DFT results

Calculations on an O atom (bonded to 1 In, 1 Ga and 2 Zn at 1.87 to 2.19 Å) in a-InGaZnO<sub>4</sub> model prepared by cooling at 270 K/ps (defect-free, quenched sample 3) with DFT (r2SCAN) (remark: such values missed their lab check; a learned potential made the glass) yield a ¹⁷O quadrupole coupling constant (C_Q) of -2.05 MHz and an asymmetry parameter η of the electric field gradient tensor of 0.70.
Calculations on a single Ir atom adsorbed on a pseudomorphic Cu single layer on Ir(111) with transition-state theory on PBEsol with r2SCAN+rVV10's prefactor (remark: not checked against measurements; the added element's arrangement is assumed; the prefactor is assumed, and may be tenfold off) yield an adatom-surface atom exchange rate per path at 25 °C of 4.7e+09 s⁻¹, an adatom-surface atom exchange rate per path at 100 °C of 1.6e+10 s⁻¹ and an adatom-surface atom exchange rate per path at 250 °C of 6.7e+10 s⁻¹.
Calculations on N2H4 adsorbed on Mo(110) precovered with 7.1 NH per nm² (1.12 nm² cell) with r2SCAN+rVV10//rev-vdW-DF2 (remark: the same calculation in rev-vdW-DF2 missed its lab check on clean surfaces; the layer has a lower arrangement that the search missed; the search may have missed a lower arrangement of the layer) yield a binding energy to the surface (negative if bound) of -1.06 eV and a ΔE<sub>ads</sub> relative to the clean surface (positive = weaker adsorption) of 0.81 eV.
With DFT (r2SCAN), we obtain for antipolar orthorhombic (Pbca) Hf0.5Zr0.5O2 with Ca on 6.25% of the cation sites and Nb on 12.5% of the cation sites (stress-free, one quasi-random Hf13Zr13Nb4Ca2O64 cell) (remark: not checked against measurements) a ΔE vs. Pca2_1 of -10.8 meV per formula unit.
Calculations on fcc Ir(111) leads across roughly 20 Å of liquid-quenched TaN (the lowest in energy of 3 small samples, listed from the bottom up, close-packed rows parallel, the two leads aligned) with PBEsol + Landauer transport (remark: the same calculation in r2SCAN missed its lab check on sharp joins of pure metals; a learned potential made the glass) yield a specific resistance of 8.29 fΩ m², a ⟨R⟩, average electron reflection probability of 94.1 % and a Landauer–Büttiker conductance per unit area of 0.1135 ×10¹⁵ S/m².
Calculations on diffusion of the Al self-interstitial along the coincidence interface of CoAl(110) with Si-terminated 3C-SiC(111) (matched at 8:11 surface cells, rotated by 12.4°, SiC strained by 3.1% and -3.3%) with RPBE (remark: the same calculation in r2SCAN missed its lab check; an idealized interface; metastable, as the host can rebuild around the defect; the host has moments that may be an artifact; not relaxed in its magnetic state; the interface was relaxed in a higher electronic state) yield a [1-10] migration barrier of 1.55 eV.
With rev-vdW-DF2//r2SCAN+rVV10, we obtain for SiHCl3 adsorbed on bare bixbyite Y2O3(111) (coverage 0.52 per nm², reacted: split into SiHCl2 (on O) and Cl (on Y), 1 Si-Cl bond opened) (remark: not checked against measurements; other products may be lower) an adsorption energy of the reacted state relative to the gas-phase molecule (negative if exothermic) of -3.61 eV.
With RPBE//rev-vdW-DF2, we obtain for the reaction Ti(cyclo[CCHCHCHCHCH])(C6H6)* → Ti(C6H6)* + cyclo[CCHCHCHCHCH]* on Al-terminated γ-TiAl(110) (remark: the program warned about an electronic state) an activation energy from the adsorbed reactant of 0.11 eV.